Crystal  Symmetry  Method  Remark  Result
orthorhombic Al6Re  Cmcm  RPBE + defect scattering theory  not checked against measurements; this defect holds the excess only above a site fraction of about 9e-05 at 400 °C; only the initial slope, as a whole at.% may add far less; may not be converged with the cell's size  residual resistivity per at.% of excess Al (dilute limit, with Al on Re's site as the compensating defect) 162 μΩ cm
Al3Lu  Pm-3m  PBEsol + defect scattering theory  not checked against measurements; this defect holds the excess only above a site fraction of about 2e-05 at 400 °C  residual resistivity per at.% of excess Al (dilute limit, with Al on Lu's site as the compensating defect) 10.7 μΩ cm